Computed values

We ran r2SCAN meta-GGA on Si2N2O (Cmc21) (sinoite structure, axes c < b < a, in shear on (001) along [110], other stresses relaxed) and found that its separation of the silicon–nitrogen neighbours most extended by the load when sheared to 31.5% strain is 1.795 angstrom.